First-principles data

crystal	symmetry	case	method	remark	log₁₀ Dtr of Ni (or upper bound) at 1200 K for a vacancy fraction of 2% on its sublattice (universal-potential MD) [cm²/s]
Ta7Ni7B2P5	Amm2	element: Ni, temperature: 1200, vacancies: 2	PET-MAD, by classical dynamics	an upper limit	-7.94